Calculated properties

With DFT-PBE, we obtain for the (010) orthorhombic HfSnO4 surface (Cmmm) (6.8 Å thick layer) (remark: doubtful: it includes the strain energy of another functional's geometry) a γ_surf of 0.93 J/m².
Calculations on orthorhombic ordered CsPbCl1.5Br1.5 (Pmmm) with DFT-PBEsol yield an atomic volume of 38.0 Å³ per atom.